Calculated properties

## Zr$_2$Fe$_2$Al in Immm, under uniaxial strain of -1.5% in the [100] direction
GGA-PBEsol results
lowest ω$_{opt}$(Γ) (< 0 if imaginary): 138.4 cm-1

## Ba$_3$Al$_2$ in P$\bar{3}$m1
GGA-PBEsol results
lowest ω$_{opt}$(Γ) (< 0 if imaginary): 49.42 cm-1

## Bi$_2$TlO$_4$F in C2/m
r2SCAN+D3(BJ) results
lowest ω$_{opt}$(Γ) (< 0 if imaginary): 52.20 cm-1
average high-frequency dielectric constant: 5.953
long-wavelength index of refraction (isotropic average): 2.440

## SrCa3Ag6Al2 in R3m
GGA-PBEsol results
lowest ω$_{opt}$(Γ) (< 0 if imaginary): 60.29 cm-1